Computed values

(110)-oriented Zn₂AgZr surface [Fm3̄m, #225], 11.3 Å film by r2SCAN -> average nearest-neighbor distance ⟨d_NN⟩ 2.755 Å, film thickness (nucleus to nucleus) 9.636 Å, shortest interatomic distance 2.725 Å
NiSnBi [R-3m], (11-20) surface, 6.4 Å film by r2SCAN -> average nearest-neighbor distance ⟨d_NN⟩ 2.583 Å, film thickness (nucleus to nucleus) 4.745 Å, shortest interatomic distance 2.477 Å
Hf2Ni3Cu4 [C2/m], (001) surface, 12.0 Å film by r2SCAN -> average nearest-neighbor distance ⟨d_NN⟩ 2.486 Å, film thickness (nucleus to nucleus) 10.19 Å, shortest interatomic distance 2.355 Å
(110)-oriented AuPt₅V₄ surface [P4/mmm, #123], 5.7 Å film by r2SCAN -> average nearest-neighbor distance ⟨d_NN⟩ 2.606 Å, film thickness (nucleus to nucleus) 4.091 Å, shortest interatomic distance 2.507 Å
(010)-oriented ZnMg₂Si surface [Amm2, #38], 9.7 Å film by r2SCAN -> average nearest-neighbor distance ⟨d_NN⟩ 2.550 Å, film thickness (nucleus to nucleus) 8.166 Å, shortest interatomic distance 2.385 Å
Y3Sc2AlN6 [C2/m], (010) surface, 4.9 Å film by r2SCAN -> average nearest-neighbor distance ⟨d_NN⟩ 2.188 Å, film thickness (nucleus to nucleus) 3.304 Å, shortest interatomic distance 2.117 Å
(100)-oriented Pd₆Ca₂Sb surface [C2/m, #12], 9.5 Å film by r2SCAN -> average nearest-neighbor distance ⟨d_NN⟩ 2.670 Å, film thickness (nucleus to nucleus) 7.471 Å, shortest interatomic distance 2.539 Å
HfSeTe [Cm, #8], 2D sheet, 2 layers by r²SCAN+D3(BJ) -> average nearest-neighbor distance ⟨d_NN⟩ 2.729 Å, vertical distance between the top and bottom atoms 10.31 Å, mean interlayer distance 6.644 Å
(100)-oriented AlB₂P₂As surface [C2, #5], 15.4 Å film by HSE06 -> average nearest-neighbor distance ⟨d_NN⟩ 2.053 Å, film thickness (nucleus to nucleus) 13.94 Å, shortest interatomic distance 1.914 Å
(110)-oriented AlZnCuPd surface [P4mm, #99], 12.9 Å film by r2SCAN -> average nearest-neighbor distance ⟨d_NN⟩ 2.530 Å, film thickness (nucleus to nucleus) 10.82 Å, shortest interatomic distance 2.492 Å
(010)-oriented Sc₆Te₂Se surface [C2/m, #12], 7.6 Å film by r2SCAN -> average nearest-neighbor distance ⟨d_NN⟩ 2.759 Å, film thickness (nucleus to nucleus) 6.223 Å, shortest interatomic distance 2.565 Å
(110)-oriented FeNaFr₂Cl₆ surface [Fm3̄m, #225], 11.0 Å film by HSE06 -> average nearest-neighbor distance ⟨d_NN⟩ 2.674 Å, film thickness (nucleus to nucleus) 10.74 Å, shortest interatomic distance 2.273 Å